Task: estimate the DFT-HSE06 result for InYScAl [F-43m].
Answer: volume 22.9 Å³/atom

Q: What does DFT-HSE06 give for MnRh$_{2}$Ga [Fm-3m] (under uniaxial strain of +0.75% in the [001] direction)?
A: The net magnetic moment is 1.19 μB/atom.